DFT results

Substitutional As on the Se site (As_Se) (site 3 of 3) in ordered WS0.5Se1.5 [P3m1] (As doping level: 8.33%) was studied in PBE (remark: doubtful: the moment doesn't fit the electron count, so bands are partly filled on this k-mesh), where its computed width of the largest electronic gap close to E_F equals 0.647 eV and its computed energy gap between occupied and unoccupied states equals 0.000 eV. A neutral Al vacancy (site 4 of 5) in GaAl5N6 [Cm] (36-atom cell) was studied in PBE0@PBE, where its computed width of the largest electronic gap close to E_F equals 2.578 eV, its computed energy gap between occupied and unoccupied states equals 1.286 eV, its net spin magnetization integrated over the cell equals 3 μB and its largest local magnetic moment (spin contribution) equals 0.221 μB.